| crystal | symmetry | case | functional | m<sub>e</sub>* [m_e] |
|---|---|---|---|---|
| BiAlO<sub>3</sub> | P6<sub>3</sub>/mmc, hexagonal | keeping the LuAlO<sub>3</sub> lattice | PBE+D3(BJ) | 0.26 |
| GaAl2N3 | Cm | +0.5% biaxial strain in the (001) plane | DFT-PBE | 0.25 |